{"compound": "(101) surface of α-cristobalite SiO₂ with 4.9 Q³ silanols/nm²", "system": "band of the bend of OH bonded to Si (mixed with the Si-O stretch of OH bonded to Si; motion of the slab's own bonds; one mode per cell) at the reacting site before the step O-H* + Hf(OEt)4 → O-Hf(OEt)3* + EtOH, 1.6 nm² supercell", "method": "rev-vdW-DF2", "remark": "not checked against measurements", "IR band intensity per simulation cell (electric field along the surface normal) [km/mol]": 11}